Calculated properties

C₄HfZr₃ (No. 221); DFT-r2SCAN; average QTAIM atomic volume of Hf 11.5 Å^3; average QTAIM atomic volume of Zr 11.4 Å^3; average QTAIM atomic volume of C 14.4 Å^3
CaO₄V₂ (No. 160); r2SCAN+U; average QTAIM atomic volume of Ca 11.8 Å^3; average QTAIM atomic volume of V 8.8 Å^3; average QTAIM atomic volume of O 13.8 Å^3
C₇H₁₅NO₁₀Zn (No. 2); r2SCAN+rVV10; average QTAIM atomic volume of N 13.1 Å^3; average QTAIM atomic volume of H 2.5 Å^3; average QTAIM atomic volume of Zn 8.9 Å^3; average QTAIM atomic volume of C 8.2 Å^3; average QTAIM atomic volume of O 16.6 Å^3
Br₂₅NaTc₁₂ (No. 2); r2SCAN+rVV10; average QTAIM atomic volume of Na 11.1 Å^3; average QTAIM atomic volume of Tc 15.3 Å^3; average QTAIM atomic volume of Br 34.4 Å^3